{"formula": "Ti5Ge3", "sg": "P63/mcm, #193", "case": "under uniaxial strain of -1% in the [1-100] direction", "xc": "GGA-PBEsol", "calculated band-gap energy [eV]": 0.00, "lab value": "unstrained Ti5Ge3 (P63/mcm): band gap 0 eV (metallic, no gap)"}
{"formula": "AlYO3", "sg": "Imma, #74", "case": "P = 2 GPa", "xc": "GGA-PBE", "calculated band-gap energy [eV]": 4.44}
{"formula": "Li2BiF5", "sg": "I4/m", "xc": "r2SCAN+rVV10", "remark": "doubtful: the cell may not be fully relaxed", "calculated band-gap energy [eV]": 4.48}
{"formula": "CdPtSeTe", "sg": "P4/mmm, #123", "case": "using the PtGeSeTe cell parameters", "xc": "r²SCAN", "calculated band-gap energy [eV]": 0.00}
{"formula": "TiRuO3", "sg": "R3c", "xc": "GW (G0W0 from PBE)", "calculated band-gap energy [eV]": 1.03}
{"formula": "InGaAl2N4", "sg": "I-4", "xc": "DFT-LDA", "calculated band-gap energy [eV]": 2.26}
{"formula": "GeC", "sg": "Cm", "case": "+2.4% uniaxial strain along [010]", "xc": "GGA-PBEsol", "calculated band-gap energy [eV]": 0.00}
{"formula": "Al2SeS", "sg": "Pmn21", "case": "-1% uniaxial strain along [001]", "xc": "DFT-LDA", "calculated band-gap energy [eV]": 1.57}